Mo1 O5 P1 in Cc / r2SCAN+U / ΔH_f: -2.2 eV atom⁻¹
Au3 Bi2 In1 in Cmcm / r2SCAN+rVV10 / crystallographic density D_x: 12.85 g/cm³ / energy relative to competing phases: 3 meV per atom / crystal binding energy relative to isolated atoms: 3.29 eV atom⁻¹ / electronic density of states at the Fermi level N(E_F): 0.33 per eV per atom
CdI2-type GeTe2, (0001)-oriented surface / r2SCAN+rVV10 / E_surf: 0.2 J/m²
Be1 Cu2 Ge1 Te4 in I-42m / HSE06 / calculated bandgap energy: 0.1 eV
Al2 Hf3 Pd3 in C2/m, (010)-oriented surface / r2SCAN / E_surf: 1.8 J/m²
Bi8 Te3 in R-3m / r2SCAN+rVV10 / calculated bandgap energy: 0.0 eV
NbRh4In3 in Im-3m / r2SCAN / volume: 16 Å³ per atom
K3Pt4Tl4 in I-43m / r2SCAN+rVV10 / shear modulus: 21 GPa / modulus of elasticity: 57 GPa
Au1 Be8 Cd15 O24 in P1, (-131)-oriented surface / r2SCAN (remark: may be polar) / E_surf: 0.9 J/m²
B1 C3 Sc3 in P4/mmm / r2SCAN / elongation of the equilibrium crystal shape: 1.46 / equilibrium crystal shape (ECS) flatness: 1 / proportion of the equilibrium particle surface occupied by the dominant facet type: 56 % / area-averaged γ of the equilibrium crystal shape (ECS): 1.49 J/m² / formation energy of a 5 nm nanoparticle: -0.519 eV atom⁻¹ / ECS sphericity: 0.86
Ga3 N5 Sr3 in P-1 / r2SCAN+rVV10, without spin-orbit coupling, over all directions / electron band mass: 0.24 m_e
Mg3 Se2 Te1 in Cmc2_1 / r2SCAN+rVV10 / net magnetization: 0.0 μB per atom
Ba7 N8 O16 Ta8 Zr1 in Pm / r2SCAN / ΔH_f: -2.5 eV atom⁻¹
Ba3 La1 O4 in C2/m, (11-1)-oriented surface / r2SCAN / E_surf: 0.4 J/m²
Ga5 Lu3 O12 in Ia-3d, Au_i center / a hydrogen-like model (on r2SCAN's band mass) (remark: a hydrogen-like estimate) / donor level below the CBM: 0.03 eV
Ga2 Ge1 N4 Zn1 in Pmn2_1 / r2SCAN+rVV10 / incompressibility: 196 GPa
Co3 Ga1 Zr2 in P6_3/mmc, (20-23)-oriented surface / r2SCAN / E_surf: 2.1 J/m²
Ag5 Se3 in P-1 / r2SCAN / ΔH_f: -0.1 eV atom⁻¹
Cd1 Pb3 Se4 in R-3m / HSE06 / calculated bandgap energy: 0.9 eV
spinel MgRh2O4 in Fd-3m / derived from a search for surface states (r2SCAN) / fraction of the bulk semilocal band gap retained at the surface: 50 %
cristobalite-like BPO4 / HSE06 with spin-orbit coupling where it matters, over all directions / electron band mass: 0.57 m_e
rhombohedral C60 polymer (C), O_C center / r2SCAN+rVV10, against HSE06's band edges / acceptor ionisation energy (E_A − E_V): 1.00 eV / deepest defect transition level, from the nearer of the VBM and CBM: 0.32 eV
Fe7 Ga1 in P4/mmm / r2SCAN / net magnetization: 2.2 μB per atom
Mo3NiB3 in Cmcm, face: (1 3 0), rich: Mo / r2SCAN / surface energy of the most stable (130) termination in the Mo-rich limit: 3.04 J/m² / work function of the energetically preferred (130) termination in the molybdenum-rich limit: 4.85 eV
Bi1 Er1 O3 in Ibca / r2SCAN+rVV10 / volume: 16 Å³ per atom
Bi12 O36 S1 Sr12 in P1, without spin polarization / r2SCAN / volume: 16 Å³ per atom
Hf3 N1 Zn3 in Fd-3m, Cl_i center / r2SCAN (remark: with the framework broken) / E_b of one added Cl atom: -0.41 eV
As1 In1 Se1 Zn1 in R3m / HSE06 / calculated direct gap E_g^dir: 0.98 eV / calculated band gap including spin-orbit coupling: 0.85 eV
SrBi2 in Cmcm, (021) surface / r2SCAN+rVV10 / E_surf: 0.6 J/m²
As1 Gd1 Te1 in Pnma / r2SCAN+rVV10 / ΔH_f: -1.4 eV atom⁻¹
In2 S4 Sc1 in Imma / r2SCAN+rVV10 / calculated bandgap energy: 0.0 eV
Ti2NbGe2 in P4/mbm / r2SCAN / shear modulus: 93 GPa / modulus of elasticity: 232 GPa